Relaxed structures from a DFT study of these cases:
- an O vacancy with added F near the interface of orthorhombic HfO2(100) on amorphous SiO2
- an O vacancy near the interface of orthorhombic HfO2(100) on amorphous SiO2

They can include metastable forms and reference structures, such as a clean host or a free molecule. Learned potentials proposed many of the starting structures, and made any amorphous part.

A periodic cell (FHf50O174Si37, charge +3), relaxed in r2SCAN:
262
Lattice="11.2608 0 0 0.0512 11.2991 0 0 0 25.829" pbc="T T T"
O 11.139 10.25 0.015
O 6.679 1.107 0.118
O 2.834 6.028 0.138
O 4.896 7.67 0.207
O 9.242 1.939 0.308
O 0.302 6.775 0.321
O 7.208 8.853 0.261
O 2.443 10.949 0.336
O 4.824 4.181 0.409
Hf 2.374 1.86 0.94
Hf 1.046 4.967 0.948
Hf 9.037 4.119 0.956
Hf 3.553 9.347 1.097
Hf 11.228 8.602 1.161
Hf 6.783 10.713 1.209
Hf 5.852 2.812 1.32
Hf 4.596 5.914 1.279
Hf 10.406 0.633 1.405
Hf 8.166 7.397 1.403
O 8.732 10.718 1.728
O 4.195 1.612 1.768
O 10.843 3.7 1.835
O 6.522 6.208 1.884
O 1.839 8.445 1.852
O 0.935 1.105 2.436
O 7.64 3.333 2.4
O 2.001 3.406 2.412
O 5.303 10.068 2.372
O 9.874 7.919 2.538
O 3.184 5.585 2.642
O 8.817 5.606 2.601
O 4.135 7.893 2.627
O 10.986 10.211 2.644
O 6.433 1.027 2.688
O 0.687 6.125 2.932
O 5.272 4.009 3.019
O 7.464 8.626 3.006
O 3.002 10.672 2.988
O 9.755 1.62 3.104
Hf 4.58 0.528 3.585
Hf 0.265 2.84 3.589
Hf 6.992 5.116 3.648
Hf 2.38 7.326 3.569
Hf 9.225 9.692 3.667
Hf 5.609 8.584 3.941
Hf 7.89 1.791 3.96
Hf 3.407 4.062 3.985
Hf 10.245 6.294 4.002
Hf 1.244 10.85 3.959
O 3.466 1.97 4.441
O 10.281 4.227 4.479
O 5.766 6.528 4.507
O 1.21 8.759 4.469
O 8.01 11.039 4.491
O 0.496 1.301 5.013
O 7.269 3.54 5.013
O 9.51 8.103 5.028
O 5.025 10.337 5.01
O 2.696 5.825 5.09
O 1.673 3.551 5.189
O 3.845 8.1 5.194
O 10.658 10.353 5.229
O 6.123 1.313 5.284
O 8.372 5.815 5.271
O 9.074 1.943 5.729
O 4.645 4.28 5.699
O 0.157 6.522 5.714
O 6.861 8.814 5.692
O 2.434 11.054 5.702
Hf 9.083 3.953 6.174
Hf 4.39 6.373 6.186
Hf 0.076 8.615 6.249
Hf 2.288 1.812 6.262
Hf 6.817 10.892 6.264
Hf 8.129 7.521 6.504
Hf 10.344 0.624 6.59
Hf 5.824 2.892 6.626
Hf 1.302 5.105 6.644
Hf 3.633 9.684 6.604
O 10.965 3.777 7.062
F 6.241 6.188 7.076
O 1.903 8.537 7.127
O 8.642 10.795 7.134
O 4.108 1.73 7.174
O 0.85 1.119 7.593
O 9.865 7.971 7.613
O 7.571 3.565 7.706
O 9.44 5.359 7.667
O 3.11 5.652 7.66
O 5.389 10.253 7.661
O 4.27 7.953 7.797
O 10.997 10.189 7.796
O 6.514 1.205 7.929
O 1.994 3.377 7.932
O 8.281 6.123 8.098
O 7.465 8.611 8.285
O 9.729 1.754 8.409
O 5.176 3.921 8.399
O 0.761 6.233 8.354
O 3.071 10.787 8.369
Hf 2.488 7.404 8.845
Hf 9.181 9.709 8.841
Hf 4.733 0.668 8.945
Hf 0.175 2.88 8.931
Hf 6.732 5.056 9.122
Hf 1.218 10.82 9.121
Hf 7.921 1.893 9.334
Hf 10.202 6.418 9.282
Hf 5.678 8.72 9.263
Hf 3.363 4.028 9.357
O 5.674 6.644 9.64
O 1.201 8.736 9.655
O 10.371 4.34 9.919
O 8.19 11.203 9.912
O 3.536 1.968 9.998
O 0.623 1.25 10.106
O 2.724 5.826 10.243
O 9.541 8.167 10.241
O 5.057 10.445 10.308
O 10.659 10.369 10.334
O 7.305 3.646 10.451
O 8.434 5.89 10.512
O 3.843 8.194 10.489
O 6.156 1.44 10.592
O 1.651 3.527 10.645
O 4.768 4.363 10.961
O 0.069 6.606 11.043
O 6.951 8.916 10.952
O 2.226 10.838 11.057
O 9.128 2.175 11.156
Hf 4.436 6.421 11.426
Hf 0.119 8.7 11.431
Hf 2.178 1.558 11.509
Hf 9.04 4.239 11.576
Hf 6.745 10.923 11.648
Hf 10.001 0.425 11.688
Hf 8.213 7.521 11.846
Hf 1.23 5.237 11.852
Hf 5.906 3.023 12.11
O 6.363 6.35 12.133
Hf 3.47 9.596 12.157
O 1.898 8.314 12.259
O 0.314 1.459 12.63
O 10.842 3.97 12.555
O 8.478 11.011 12.555
O 3.025 5.779 12.795
O 3.506 0.857 12.895
O 9.883 8.15 12.866
O 10.992 10.264 12.932
O 8.767 5.789 13.04
O 6.119 1.244 13.109
O 4.609 7.742 13.114
O 5.25 10.312 13.102
O 7.45 3.786 13.224
O 1.909 3.244 13.264
Si 0.301 2.842 13.451
O 4.501 3.357 13.507
O 7.275 8.252 13.542
Si 6.076 7.207 13.556
Si 4.837 0.475 13.777
O 0.837 5.853 13.765
Si 10.328 9.226 14.023
O 2.669 9.799 14.031
Si 7.787 5.131 14.176
Si 2.326 6.087 14.308
Si 3.168 3.459 14.386
O 6.437 5.988 14.601
O 0.352 8.634 14.791
O 10.985 2.657 14.89
O 2.626 7.411 15.148
Si 1.919 8.865 15.125
O 9.214 9.58 15.128
O 2.93 4.849 15.156
O 4.77 0.646 15.39
O 2.851 2.284 15.446
O 8.646 4.942 15.514
O 0.392 0.262 15.945
Si 11.014 1.715 16.21
Si 4.097 1.797 16.363
O 9.509 7.317 16.403
O 5.018 3.146 16.489
O 9.465 1.496 16.604
Si 9.233 8.906 16.629
O 1.897 9.525 16.61
Si 9.4 5.738 16.726
O 10.79 4.962 17.02
Si 0.642 10.429 17.114
O 7.458 3.07 17.24
O 0.548 2.57 17.325
O 7.821 9.131 17.43
O 10.517 9.595 17.367
Si 6.011 3.591 17.699
Si 8.627 2.146 17.824
O 3.672 1.365 17.863
Si 11.036 3.765 18.105
O 6.092 5.165 18.096
O 8.642 5.578 18.126
O 1.011 11.225 18.47
O 7.938 0.96 18.664
O 9.667 3.073 18.667
Si 7.082 8.908 18.891
O 5.53 2.775 19.006
Si 7.317 5.801 18.988
O 5.465 9.079 19.157
Si 4.241 1.858 19.324
O 0.662 4.288 19.319
O 7.283 7.369 19.29
O 1.211 6.896 19.643
O 10.018 0.028 19.893
Si 8.429 0.095 19.934
O 7.817 9.925 19.912
Si 0.345 10.936 19.917
O 4.722 0.567 20.142
O 0.489 9.358 20.118
O 3.26 2.673 20.349
Si 1.131 5.428 20.324
O 3.051 8.712 20.339
O 7.449 5.047 20.403
Si 1.52 8.216 20.537
Si 4.658 8.784 20.554
O 2.611 5.134 20.877
O 1.003 0.477 21.087
O 5.059 4.363 21.168
O 8.034 0.89 21.26
O 5.164 7.425 21.294
Si 3.541 3.931 21.367
O 0.149 5.493 21.621
Si 4.691 0.178 21.713
Si 6.559 4.606 21.669
O 5.004 9.897 21.688
O 1.101 7.894 22.081
O 7.19 3.252 22.255
O 3.273 0.489 22.382
Si 7.254 1.657 22.404
Si 1.69 0.675 22.511
O 5.779 1.018 22.559
O 6.463 5.761 22.814
Si 0.423 6.589 22.778
Si 5.443 7.019 22.834
O 3.337 3.718 22.977
O 1.375 2.135 23.15
O 4.048 6.708 23.598
O 10.326 6.761 23.64
O 1.226 10.887 23.619
O 6.147 8.213 23.708
O 8.118 1.419 23.764
O 1.563 6.158 23.838
Si 2.493 2.892 24.073
Si 2.777 6.932 24.585
O 3.351 1.829 24.949
O 2.583 8.45 25.146
Si 7.887 1.949 25.235
Si 10.111 6.437 25.218
Si 5.841 8.684 25.198
Si 1.12 11.086 25.197
O 1.841 3.596 25.454
O 10.608 4.788 25.495
O 7.383 3.446 25.604
O 5.167 10.113 25.589
O 0.574 1.256 25.736
O 8.579 5.896 25.812
O 9.618 7.987 25.82

A periodic cell (FHf50O174Si37, net moment 1 μB), relaxed in r2SCAN:
262
Lattice="11.2608 0 0 0.0512 11.2991 0 0 0 25.829" pbc="T T T"
O 9.602 8.021 0.002
O 11.114 10.277 0.014
O 6.667 1.122 0.126
O 2.834 6.058 0.173
O 4.898 7.681 0.219
O 9.232 1.951 0.302
O 0.301 6.811 0.312
O 7.2 8.879 0.276
O 4.823 4.193 0.423
O 2.404 10.956 0.379
Hf 2.371 1.887 0.941
Hf 9.04 4.153 0.949
Hf 1.05 5.001 0.942
Hf 3.511 9.339 1.081
Hf 11.213 8.63 1.167
Hf 6.772 10.732 1.24
Hf 5.842 2.835 1.343
Hf 4.58 5.923 1.299
Hf 10.394 0.663 1.432
Hf 8.169 7.419 1.412
O 8.726 10.742 1.735
O 4.186 1.646 1.784
O 10.832 3.711 1.832
O 6.519 6.231 1.894
O 1.812 8.451 1.873
O 0.916 1.149 2.447
O 1.992 3.44 2.426
O 7.638 3.361 2.413
O 5.293 10.08 2.383
O 8.835 5.624 2.573
O 4.107 7.915 2.639
O 9.879 7.939 2.554
O 6.415 1.051 2.696
O 3.191 5.607 2.675
O 10.981 10.244 2.654
O 0.682 6.119 2.906
O 5.271 4.021 3.038
O 7.466 8.643 3.003
O 2.992 10.723 2.996
O 9.733 1.646 3.126
Hf 4.559 0.549 3.602
Hf 0.245 2.888 3.607
Hf 7.016 5.13 3.647
Hf 2.346 7.351 3.593
Hf 9.231 9.71 3.695
Hf 5.612 8.589 3.941
Hf 7.865 1.818 3.989
Hf 3.406 4.079 4.004
Hf 10.247 6.304 4.021
Hf 1.244 10.915 3.973
O 3.424 1.998 4.453
O 10.255 4.231 4.515
O 5.766 6.519 4.504
O 1.26 8.875 4.47
O 7.968 11.039 4.461
O 0.489 1.348 5.039
O 9.525 8.125 5.041
O 5.03 10.334 4.992
O 7.237 3.59 5.06
O 2.744 5.848 5.098
O 1.632 3.622 5.224
O 8.405 5.851 5.215
O 3.856 8.106 5.196
O 10.646 10.419 5.238
O 6.074 1.318 5.287
O 0.341 6.683 5.557
O 4.635 4.272 5.722
O 6.865 8.776 5.693
O 2.459 11.11 5.711
O 8.925 1.898 5.757
Hf 4.429 6.385 6.184
Hf 0.098 8.684 6.228
Hf 6.819 10.872 6.247
Hf 2.238 1.862 6.278
Hf 9.035 3.99 6.28
Hf 1.353 5.228 6.646
Hf 8.149 7.46 6.552
Hf 3.629 9.694 6.585
Hf 10.307 0.698 6.652
Hf 5.806 2.875 6.659
O 10.68 3.015 7.052
O 10.604 5.058 7.142
F 6.286 6.165 7.063
O 1.933 8.574 7.123
O 8.632 10.732 7.11
O 4.054 1.787 7.206
O 9.901 7.9 7.566
O 5.389 10.231 7.622
O 0.919 1.05 7.665
O 3.155 5.657 7.668
O 7.623 3.408 7.76
O 4.312 7.941 7.773
O 10.994 10.172 7.8
O 6.473 1.164 7.934
O 1.848 3.464 7.92
O 8.437 5.825 7.906
O 7.487 8.531 8.291
O 5.221 3.941 8.419
O 0.86 6.38 8.377
O 3.088 10.733 8.396
O 9.713 1.433 8.597
Hf 9.18 9.695 8.848
Hf 4.714 0.625 8.943
Hf 2.547 7.444 8.862
Hf 0.154 2.745 8.985
Hf 6.899 5.109 9.039
Hf 10.169 6.269 9.039
Hf 1.227 10.766 9.146
Hf 3.379 4.009 9.319
Hf 5.698 8.68 9.254
Hf 7.877 1.836 9.369
O 5.683 6.568 9.633
O 10.209 4.218 9.734
O 1.246 8.751 9.659
O 3.479 1.941 9.949
O 8.082 11.109 9.898
O 9.551 8.074 10.141
O 0.602 1.167 10.186
O 2.737 5.805 10.229
O 5.14 10.414 10.23
O 10.633 10.302 10.344
O 8.406 5.87 10.43
O 7.266 3.645 10.453
O 3.886 8.15 10.498
O 6.124 1.422 10.618
O 1.594 3.514 10.618
O 11.229 6.462 10.947
O 6.946 8.853 10.95
O 4.64 4.261 11.024
O 2.301 10.817 11.13
O 9.101 2.138 11.19
Hf 4.452 6.355 11.411
Hf 0.101 8.558 11.366
Hf 2.2 1.543 11.525
Hf 9.026 4.212 11.517
Hf 6.722 10.872 11.642
Hf 10.033 0.383 11.698
Hf 1.252 5.258 11.821
Hf 8.223 7.488 11.789
Hf 5.894 3.008 12.124
O 6.368 6.286 12.126
O 1.803 8.145 12.242
Hf 3.334 9.423 12.273
O 10.848 3.953 12.475
O 8.479 10.972 12.518
O 0.332 1.453 12.67
O 3.035 5.775 12.814
O 9.872 8.125 12.838
O 3.526 1.062 12.946
O 11.014 10.239 12.911
O 8.782 5.757 12.986
O 6.134 1.224 13.132
O 4.622 7.698 13.124
O 5.147 10.333 13.05
O 1.93 3.28 13.245
O 7.479 3.755 13.224
Si 0.321 2.874 13.417
Si 6.101 7.172 13.535
O 7.293 8.209 13.507
O 4.576 3.435 13.601
O 0.814 5.825 13.748
Si 4.813 0.49 13.763
Si 10.328 9.214 13.979
Si 7.816 5.113 14.14
O 2.689 9.831 14.126
Si 2.294 6.099 14.298
Si 3.184 3.498 14.379
O 6.471 5.961 14.595
O 0.318 8.642 14.815
O 11.025 2.735 14.878
Si 1.887 8.89 15.148
O 9.195 9.577 15.079
O 2.893 4.87 15.171
O 2.573 7.418 15.162
O 4.764 0.653 15.393
O 2.853 2.326 15.453
O 8.694 4.958 15.483
O 0.396 0.311 15.941
Si 11.047 1.78 16.184
Si 4.095 1.81 16.349
O 9.485 7.347 16.427
O 5.03 3.147 16.51
O 9.492 1.573 16.577
Si 9.193 8.941 16.586
Si 9.396 5.762 16.714
O 1.817 9.517 16.661
O 10.797 5.016 17.048
Si 0.587 10.467 17.11
O 0.569 2.627 17.317
O 7.472 3.095 17.264
O 7.769 9.162 17.386
O 10.434 9.675 17.355
Si 6.014 3.593 17.714
Si 8.66 2.179 17.819
O 3.668 1.388 17.861
Si 11.055 3.808 18.113
O 6.072 5.167 18.119
O 8.617 5.564 18.1
O 0.923 11.292 18.466
O 7.999 0.967 18.644
O 9.694 3.095 18.678
Si 7.06 8.922 18.856
O 5.549 2.763 19.02
Si 7.313 5.815 18.98
O 5.446 9.074 19.155
Si 4.242 1.864 19.323
O 0.668 4.317 19.343
O 7.288 7.388 19.254
O 1.253 6.906 19.671
Si 8.413 0.103 19.94
O 7.789 9.942 19.88
Si 0.333 10.954 19.932
O 10.046 11.296 20.004
O 4.708 0.561 20.13
O 0.523 9.374 20.072
O 3.279 2.684 20.361
O 7.452 5.087 20.408
Si 1.146 5.444 20.363
O 3.066 8.738 20.384
Si 1.532 8.239 20.556
Si 4.675 8.796 20.579
O 2.616 5.124 20.919
O 0.997 0.494 21.096
O 7.96 0.908 21.241
O 5.067 4.384 21.163
O 5.175 7.441 21.32
Si 3.559 3.928 21.403
O 0.158 5.53 21.649
Si 4.679 0.193 21.711
Si 6.561 4.641 21.676
O 5.055 9.922 21.687
O 1.067 7.943 22.085
O 7.202 3.283 22.245
O 3.252 0.455 22.36
Si 7.224 1.688 22.41
Si 1.681 0.704 22.529
O 5.735 1.082 22.549
O 6.463 5.782 22.826
Si 0.427 6.631 22.814
Si 5.433 7.036 22.872
O 3.388 3.698 23.006
O 1.392 2.185 23.119
O 4.046 6.715 23.626
O 1.2 10.934 23.636
O 10.322 6.795 23.656
O 6.144 8.235 23.728
O 8.084 1.435 23.763
O 1.579 6.215 23.853
Si 2.509 2.888 24.107
Si 2.784 6.983 24.643
O 3.3 1.773 24.947
O 2.612 8.515 25.133
Si 7.872 1.964 25.249
Si 10.105 6.472 25.245
Si 5.834 8.709 25.224
Si 1.106 11.115 25.222
O 1.857 3.617 25.464
O 10.6 4.82 25.498
O 7.378 3.464 25.601
O 5.161 10.138 25.596
O 0.553 1.285 25.748
O 8.56 5.925 25.8

A periodic cell (FHf50O174Si37, charge +1), relaxed in r2SCAN:
262
Lattice="11.2608 0 0 0.0512 11.2991 0 0 0 25.829" pbc="T T T"
O 11.151 10.229 0.013
O 6.698 1.074 0.129
O 2.859 6.01 0.163
O 4.92 7.644 0.207
O 9.262 1.886 0.293
O 0.323 6.744 0.32
O 7.225 8.83 0.285
O 4.836 4.111 0.433
O 2.441 10.91 0.383
Hf 2.421 1.829 0.929
Hf 9.072 4.097 0.929
Hf 1.075 4.931 0.913
Hf 3.545 9.288 1.077
Hf 11.263 8.572 1.153
Hf 6.805 10.689 1.238
Hf 4.619 5.866 1.252
Hf 10.431 0.601 1.421
Hf 5.878 2.765 1.351
Hf 8.205 7.365 1.394
O 8.754 10.678 1.75
O 4.23 1.557 1.785
O 10.867 3.657 1.823
O 6.556 6.148 1.851
O 1.859 8.396 1.888
O 0.963 1.073 2.445
O 7.685 3.291 2.41
O 2.03 3.387 2.421
O 5.352 10.036 2.407
O 8.871 5.562 2.55
O 9.918 7.882 2.527
O 4.181 7.882 2.642
O 11.014 10.174 2.645
O 6.471 1.002 2.72
O 3.283 5.559 2.679
O 0.759 6.065 2.931
O 7.506 8.56 3.041
O 3.04 10.636 3.026
O 9.776 1.581 3.122
O 5.309 3.927 3.057
Hf 4.616 0.48 3.608
Hf 0.281 2.818 3.586
Hf 7.029 5.056 3.603
Hf 2.448 7.279 3.588
Hf 9.249 9.651 3.686
Hf 7.921 1.771 4.012
Hf 3.424 4.029 4.002
Hf 10.302 6.245 3.957
Hf 5.651 8.542 3.964
Hf 1.272 10.82 3.953
O 3.488 1.926 4.461
O 10.319 4.186 4.502
O 5.838 6.484 4.48
O 1.261 8.716 4.49
O 8.041 11.007 4.522
O 0.527 1.27 5.015
O 9.538 8.035 5.006
O 5.076 10.286 5.027
O 7.272 3.528 5.052
O 8.457 5.745 5.137
O 2.727 5.788 5.113
O 1.677 3.514 5.211
O 3.934 8.023 5.225
O 10.7 10.316 5.207
O 6.167 1.264 5.335
O 4.62 4.213 5.724
O 0.14 6.472 5.725
O 2.449 11.024 5.723
O 9.134 1.993 5.755
O 6.924 8.758 5.816
Hf 0.087 8.567 6.206
Hf 2.31 1.779 6.263
Hf 9.091 4.028 6.251
Hf 4.541 6.293 6.258
Hf 6.858 10.84 6.343
Hf 8.095 7.261 6.444
Hf 10.369 0.621 6.56
Hf 5.838 2.866 6.64
Hf 1.357 5.088 6.638
Hf 3.625 9.604 6.572
O 6.393 6.035 7.022
O 8.771 10.757 7.047
O 1.917 8.446 7.096
O 4.112 1.718 7.196
O 10.9 3.899 7.155
O 0.847 1.137 7.624
O 9.77 7.965 7.593
O 5.311 10.185 7.631
O 7.627 3.412 7.715
O 3.134 5.62 7.685
O 8.779 5.632 7.767
O 4.275 7.911 7.84
O 11.097 10.147 7.751
O 6.498 1.166 7.945
O 1.981 3.37 7.921
O 0.735 6.236 8.327
O 9.721 1.676 8.443
O 5.246 3.909 8.436
F 7.369 7.916 8.381
O 3.054 10.75 8.378
Hf 2.485 7.392 8.841
Hf 9.338 9.675 8.78
Hf 4.718 0.619 8.939
Hf 0.177 2.86 8.934
Hf 6.901 5.226 8.871
O 7.293 10.19 8.884
Hf 1.239 10.817 9.148
Hf 10.148 6.382 9.151
Hf 7.871 1.994 9.289
Hf 3.414 4.022 9.324
Hf 5.598 8.711 9.36
O 1.181 8.746 9.621
O 5.617 6.541 9.675
O 10.261 4.324 9.801
O 7.997 11.065 9.819
O 3.498 1.925 9.956
O 0.575 1.23 10.17
O 2.703 5.813 10.234
O 9.517 8.152 10.171
O 10.598 10.391 10.296
O 7.261 3.712 10.384
O 8.372 5.945 10.362
O 4.995 10.455 10.362
O 3.851 8.17 10.493
O 6.174 1.433 10.612
O 1.593 3.528 10.603
O 11.239 6.556 10.992
O 6.851 8.854 11.024
O 9.107 2.15 11.086
O 4.604 4.258 11.059
O 2.196 10.828 11.126
Hf 4.437 6.363 11.422
Hf 0.129 8.638 11.401
Hf 2.192 1.582 11.511
Hf 8.999 4.249 11.467
Hf 10.125 0.476 11.699
Hf 6.638 10.908 11.726
Hf 1.227 5.268 11.821
Hf 8.188 7.523 11.82
Hf 5.893 3.032 12.099
O 6.352 6.293 12.144
O 1.819 8.221 12.246
Hf 3.35 9.501 12.27
O 8.478 11.07 12.359
O 10.819 3.964 12.475
O 0.361 1.495 12.701
O 2.996 5.803 12.804
O 9.86 8.17 12.832
O 3.492 1 12.929
O 8.763 5.776 12.944
O 10.983 10.283 12.911
O 6.087 1.243 13.134
O 4.611 7.715 13.125
O 1.931 3.32 13.235
O 7.482 3.762 13.191
O 5.167 10.336 13.15
Si 0.323 2.926 13.439
O 7.284 8.204 13.546
O 4.567 3.414 13.592
Si 6.08 7.172 13.556
Si 4.777 0.512 13.807
O 0.793 5.835 13.751
Si 10.315 9.242 13.989
Si 7.815 5.118 14.121
O 2.694 9.866 14.123
Si 2.274 6.122 14.298
Si 3.185 3.526 14.38
O 6.466 5.948 14.597
O 0.32 8.676 14.793
O 11.026 2.764 14.891
O 2.561 7.444 15.148
Si 1.889 8.921 15.142
O 9.181 9.607 15.079
O 2.903 4.903 15.162
O 4.736 0.691 15.423
O 2.83 2.354 15.446
O 8.719 4.968 15.443
O 0.38 0.323 15.938
Si 11.035 1.793 16.19
Si 4.058 1.851 16.372
O 9.492 7.357 16.39
O 4.992 3.187 16.521
O 9.474 1.599 16.561
Si 9.186 8.946 16.584
Si 9.399 5.773 16.691
O 1.814 9.537 16.653
O 10.796 5.028 17.041
Si 0.58 10.479 17.11
O 7.449 3.11 17.248
O 0.56 2.63 17.324
O 10.43 9.678 17.345
O 7.763 9.149 17.38
Si 5.997 3.613 17.72
Si 8.642 2.201 17.807
O 3.632 1.415 17.873
Si 11.048 3.819 18.11
O 6.059 5.184 18.131
O 8.597 5.582 18.061
O 0.921 11.292 18.466
O 7.996 0.979 18.627
O 9.676 3.12 18.665
Si 7.058 8.918 18.855
O 5.542 2.765 19.017
Si 7.315 5.822 18.978
O 5.443 9.055 19.141
Si 4.238 1.865 19.331
O 0.678 4.316 19.332
O 7.306 7.392 19.275
O 1.273 6.899 19.667
Si 8.411 0.111 19.921
O 7.777 9.955 19.864
Si 0.328 10.941 19.93
O 10.043 11.289 19.985
O 4.717 0.553 20.114
O 0.52 9.36 20.065
O 3.284 2.672 20.381
O 7.468 5.071 20.394
Si 1.164 5.435 20.355
O 3.068 8.745 20.387
Si 1.538 8.234 20.552
Si 4.678 8.787 20.57
O 2.63 5.114 20.923
O 0.992 0.469 21.1
O 7.968 0.92 21.222
O 5.083 4.374 21.168
O 5.171 7.429 21.312
Si 3.575 3.921 21.41
O 0.172 5.515 21.637
Si 4.696 0.18 21.694
Si 6.582 4.631 21.669
O 5.082 9.912 21.672
O 1.079 7.929 22.083
O 3.267 0.427 22.344
O 7.219 3.279 22.256
Si 7.233 1.683 22.399
Si 1.697 0.669 22.521
O 5.743 1.078 22.535
O 6.487 5.779 22.814
Si 0.445 6.611 22.802
Si 5.448 7.024 22.858
O 3.407 3.681 23.012
O 1.414 2.146 23.123
O 4.069 6.695 23.627
O 1.234 10.892 23.633
O 10.342 6.758 23.651
O 6.163 8.221 23.718
O 8.094 1.402 23.75
O 1.594 6.189 23.846
Si 2.54 2.845 24.097
Si 2.801 6.947 24.635
O 3.334 1.728 24.938
O 2.618 8.473 25.149
Si 7.9 1.914 25.24
Si 10.132 6.421 25.233
Si 5.862 8.675 25.219
Si 1.144 11.068 25.217
O 1.889 3.566 25.459
O 10.626 4.761 25.48
O 7.407 3.412 25.607
O 5.191 10.1 25.611
O 0.592 1.236 25.753
O 8.592 5.876 25.789
O 9.636 7.973 25.823
